Al5C3N (space group #194), (21-30) facet
functional: DFT (r2SCAN)
γ_surf: 1.9 J m⁻²

Zn5TeSe4 (space group #119), (118) facet
functional: r2SCAN+rVV10
γ_surf: 0.6 J m⁻²

MgPd2 (space group Pnma), (210) surface
functional: DFT (r2SCAN)
γ_surf: 1.4 J m⁻²

BaMg3GeN4 (space group #8), (40-1) facet
functional: DFT (r2SCAN)
remark: may be polar
γ_surf: 1.3 J m⁻²

SrIr2O6 (space group P-31m), (10-12) surface
functional: DFT (r2SCAN)
remark: may be polar
γ_surf: 0.9 J m⁻²

Mg2Zn3SeS4 (space group #119), (101) facet
functional: DFT (r2SCAN)
γ_surf: 0.7 J m⁻²

Al4B6O15 (space group #146), (4-3-11) facet
functional: DFT (r2SCAN)
γ_surf: 1.3 J m⁻²

scandium hafnium silicide Sc3HfSi8 (space group #25), (001) facet
functional: DFT (r2SCAN)
γ_surf: 1.6 J m⁻²

ZnRh2O4 spinel, (211) facet
functional: DFT (r2SCAN)
remark: may be polar
γ_surf: 1.9 J m⁻²

Ba3MgTaNbO9 (space group #156), (11-21) facet
functional: DFT (r2SCAN)
γ_surf: 1.2 J m⁻²

scandium hafnium nitride ScHfN (space group #156), (0001) facet
functional: DFT (r2SCAN)
γ_surf: 1.7 J m⁻²

alpha-MnMoO4-type CrVO4, (001) facet
functional: r2SCAN+U
γ_surf: 0.9 J m⁻²

FeB-type MnB (space group #62), (110) facet
functional: DFT (r2SCAN)
γ_surf: 2.8 J m⁻²

barium tin phosphide Ba3Sn2P4 (space group #14), (10-1) facet
functional: r2SCAN+rVV10
γ_surf: 0.6 J m⁻²

Ti3WC4 (space group Pm-3m), (100) surface
functional: DFT (r2SCAN)
γ_surf: 1.6 J m⁻²

ZnInAsTe (space group #160), (01-15) facet
functional: DFT (r2SCAN)
remark: may be polar
γ_surf: 0.6 J m⁻²